1. iron zirconium fluoride FeZrF₆ (Immm): r2SCAN+U average electron effective mass 5.60 m_e
2. sodium ruthenium oxide Na₂RuO₃ (C2/c): r2SCAN bulk modulus 107 GPa